Computed values

- amorphous silicon aluminum lanthanum oxide (Si₀.₄₄Al₀.₃₂La₀.₂₄O₁.₇₂): r²SCAN (remark: a learned potential made the glass) formation energy -3.195 eV/atom
- amorphous Si29As20Se51: r²SCAN+rVV10 (remark: a learned potential made the glass) density 3.611 g/cm³, Young's modulus 18.1 GPa, mean coordination 2.79, mean bond length 2.343 Å, formation energy -0.255 eV/atom
- amorphous tantalum aluminum hafnium oxide (Ta₀.₄Al₀.₃₁Hf₀.₂₉O₂.₀₄₅): r²SCAN (remark: a learned potential made the glass) static dielectric constant 15.2
- amorphous In91W9 oxide: r²SCAN (remark: a learned potential made the glass) static dielectric constant 17.5